DFT results

- GeSiO4 [Cmmm], neutral Ge-on-Si antisite defect, in-plane biaxial strain of -1.5%, (001)-oriented ({001} in the tetragonal setting), supercell size 24 atoms, elemental reference states: DFT (PBEsol) defect formation enthalpy ΔHf 3.1 eV
- Ca2SnPCl3 [P4/mmm], neutral Cu at an interstitial site, 28-atom supercell, elemental reference states: PET-OMAD-S (machine-learned potential) defect formation enthalpy ΔHf 2.8 eV
- Cu7Ni [Fm-3m], neutral Ni vacancy, supercell of 32 atoms, under nickel-rich conditions: MACE-MPA-0 (machine-learned potential) defect formation enthalpy ΔHf 1.2 eV
- hexagonal sodium bismuthide [P63/mmc], neutral Na vacancy, supercell of 24 atoms, under bismuth-rich conditions: PET-OMat-S+D3(BJ) (machine-learned potential) defect formation enthalpy ΔHf 0.5 eV
- Sc3In2N5 [R-3m], neutral Sc vacancy (site 1 of 2), 30-atom supercell, elemental reference states: PET-OMat-S (machine-learned potential) defect formation enthalpy ΔHf 8.7 eV
- SnSiC2 [P-4m2], neutral Si vacancy, 32-atom supercell, elemental reference states: DFT (PBE) defect formation enthalpy ΔHf 7.3 eV
- HfTi3O8 [Pm], neutral O vacancy (site 6 of 8), 24-atom supercell, elemental reference states: DFT (PBEsol) defect formation enthalpy ΔHf 6.3 eV
- cubic Laves phase NbCr2, neutral Nb vacancy, supercell of 24 atoms, under niobium-rich conditions: DFT (PBE) defect formation enthalpy ΔHf 4.2 eV
- willemite-II silicon nitride, neutral N vacancy, supercell of 28 atoms, under nitrogen-rich conditions: DFT (PBE) (remark: doubtful) defect formation enthalpy ΔHf 5.0 eV
- Sn4S5Se3 [Pm], neutral Se-on-Sn antisite defect (site 3 of 4), 24-atom supercell, elemental reference states: LAK (remark: doubtful: it includes the strain energy of another functional's geometry) defect formation enthalpy ΔHf 2.4 eV
- LaYNb2O8 [C2], neutral O vacancy (site 1 of 4), 24-atom cell, from the pure elements: DFT (PBEsol) defect formation enthalpy ΔHf 5.8 eV
- LiTi3Se6 [P-3m1], neutral N at an interstitial site, 30-atom supercell, elemental reference states: rev-vdW-DF2 (remark: doubtful: it includes the strain energy of another functional's geometry) defect formation enthalpy ΔHf 0.8 eV
- BaInBO3F2 [P-62c], neutral Ba vacancy, 48-atom supercell, elemental reference states: DFT (r2SCAN) (remark: doubtful: it includes the strain energy of another functional's geometry) defect formation enthalpy ΔHf 11.8 eV
- Sr2TiNbO6 [Fm-3m], neutral O vacancy, 30-atom supercell, elemental reference states: DFT (PBEsol) defect formation enthalpy ΔHf 6.4 eV
- Sn3GeO8 [Pmmm], neutral Sn vacancy (site 3 of 3), 24-atom supercell, elemental reference states: SevenNet-0 (machine-learned potential) defect formation enthalpy ΔHf 11.7 eV
- SnGe3S4 [Pm], neutral S vacancy (site 2 of 4), 32-atom supercell, elemental reference states: PET-OMAD-S (machine-learned potential) (remark: doubtful: it includes the strain energy of another functional's geometry) defect formation enthalpy ΔHf 2.4 eV
- SnSi4C3Ge2 [Cm], neutral C vacancy (next to 4 Si), 30-atom supercell, elemental reference states: DFT (PBEsol) (remark: doubtful) defect formation enthalpy ΔHf -1.8 eV
- OsRuAl4 [C2/m], neutral Al vacancy (next to 9 Al, 3 Os and 2 Ru), 36-atom supercell, elemental reference states: PET-MAD-S 1.6 (machine-learned potential) defect formation enthalpy ΔHf 2.1 eV
- rock-salt zinc(II) oxide [Fm-3m], neutral O vacancy, supercell of 32 atoms, under zinc-rich conditions: DFT (PBE) defect formation enthalpy ΔHf 1.3 eV
- CoSn2 (cobalt distannide) [I4/mcm], neutral native Sn interstitial, supercell of 24 atoms, under tin-rich conditions: DFT (PBE) defect formation enthalpy ΔHf 4.7 eV
- NaLiCr2O4 [P-1], neutral N at an interstitial site, 32-atom supercell, elemental reference states: DFT (PBE) defect formation enthalpy ΔHf 3.5 eV
- zinc-blende aluminum antimonide, neutral Sb vacancy, supercell of 32 atoms, under aluminum-rich conditions: DFT (PBE) (remark: doubtful) defect formation enthalpy ΔHf 3.2 eV
- rock-salt tin(II) telluride, neutral Te-on-Sn antisite defect, supercell of 32 atoms, under tin-rich conditions: DFT (r2SCAN) (remark: doubtful) defect formation enthalpy ΔHf 1.4 eV
- Mo3B2 [P4/mbm], neutral Mo vacancy (6-fold site), supercell of 30 atoms, under boron-rich conditions: DFT (PBE) defect formation enthalpy ΔHf 2.0 eV